Crystal	System	Method	Remark	Energy of reaction with all species adsorbed separately [eV]
reaction Mo(CH2CHCH2)Cp(CO)* → Mo(CH2CHCH2)(Cp)* + CO* on Mo(111)	-	rev-vdW-DF2	this method puts whole depositions too far uphill	-0.22
the reaction HCOOH* → COOH* + H* on Ru(0001) precovered with 1.3 (EtCp) per nm²	1.59 nm² cell	r2SCAN+rVV10//rev-vdW-DF2	not checked against measurements	-1.10